Task: estimate the LAK result for TiMoCo4 (F-43m, No. 216).
Answer: D(E) averaged from about 0.2 eV below to about 0.2 eV above E_F 1.581 states/eV per atom

Q: What does PET-OMat-S (machine-learned potential) give for Ti2CoCu (P4/mmm, No. 123) (under uniaxial strain of -1% in the [100] direction)?
A: The volume is 13.7 Å^3/atom.

Q: What does GW (G0W0 from PBE) give for cubic cadmium telluride (F-43m, No. 216)?
A: The calculated minimum direct energy gap is 1.505 eV.
As measured, it has a band gap of 1.5 eV (bulk).

Q: What does HSE06@PBE give for Li7TaO6 (R3) (-0.5% uniaxial strain along [0001])?
A: The calculated bandgap is 6.46 eV.